Calculated properties

## wurtzite CdSe in P6$_3$mc
PBE+D3(BJ) results
lowest optical-branch frequency at the BZ center (negative for an imaginary mode): 26.28 cm^-1

## antiperovskite Ca3PbO in Pm-3m, at 1 GPa
DFT-PBEsol results
lowest optical-branch frequency at the BZ center (negative for an imaginary mode): 93.69 cm^-1